DD-RSH-CAM run on zincblende GaP, Fe_i (remark: a lower state may be missing; a less sure level; may be too deep; less sure for a partly filled d or f shell; this method missed its lab check) finished: donor level (+/0) above Ev = 2.25 eV, donor ionization energy (+/0) = 0.06 eV